DFT results

At the hybrid DFT (HSE06) level, triclinic ordered Ag<sub>2</sub>ZnSiSe<sub>2.5</sub>S<sub>1.5</sub> in P1 (remark: doubtful: it includes the strain energy of another functional's geometry) shows an excess enthalpy over a mechanical mixture of Pc Ag<sub>2</sub>ZnSiS<sub>4</sub> and Pc Ag<sub>2</sub>ZnSiSe<sub>4</sub> of -0.368 meV per atom.